CdSr₂AsSb [Cmc2₁], (010) in-plane biaxial strain of +1.5%, no out-of-plane cell relaxation
functional: TASK
calculated lowest direct bandgap: 1.308 eV